First-principles data

* Na2AgAuTe2 in P-6m2: HSE06 hybrid DFT calculated band gap 0.00 eV